We ran r²SCAN on HfO4Zr (space group I4_1md) and found that its band center of the strongest IR absorption is 448 cm^-1, its integrated intensity of the strongest infrared absorption band is 2108 km/mol, its combined IR intensity of all vibrational modes is 6935 km/mol and its wavenumber of the highest-lying longitudinal polar phonon is 735 cm^-1.